Computed values

[r2SCAN] amorphous multicomponent oxide with In, Ga and Zn cations in a mole ratio of 1:1:4, Zn atom (bonded to 4 O; to 5 O without the defect; 2.28 Å from the defect) at an O vacancy (charge +2; the missing O was bonded to 1 In, 1 Ga and 2 Zn; nearest metals Zn at 2.1 Å, Zn at 2.3 Å, Ga at 2.3 Å, In at 2.6 Å and Ga at 2.9 Å) (remark: such values missed their lab check; a learned potential made the glass): zinc-67 quadrupolar coupling C_Q = 15.5 MHz, quadrupole asymmetry parameter η = 0.88